[PET-OMAD-S (machine-learned potential)] Rb2Li2ZnCdSe4 (C222): transverse elastic wave velocity in the polycrystal = 1.810 km s⁻¹, elastic Debye temperature θ_D = 205.2 K